| compound | space group | case | method | DOS near EF (about ±0.2 eV) [states/eV per atom] | strain energy per atom [meV atom⁻¹] | shear component of the stress tensor [GPa] |
|---|---|---|---|---|---|---|
| Ba2IrO4 | I4/mmm | +1.2% shear strain between [100] and [001] | HSE | 0.394 | 0.304 | 0.549 |